Computed values

Task: estimate the r²SCAN result for La2Co2Ge in C2/c (remark: With all its spins parallel, the crystal lies 4.2 meV per spin above this order in r2SCAN, which is far less than in the model. So its spins don't follow the model, and none of these values can be relied on).
Answer: fastest spin-wave speed 29 km s⁻¹

Q: What does r²SCAN give for AgNiSe2 in R-3m?
A: The fastest spin-wave speed is 45 km s⁻¹.

Q: What does r²SCAN give for Sc4PdIn3 in P4/mmm?
A: The fastest spin-wave speed is 27 km s⁻¹.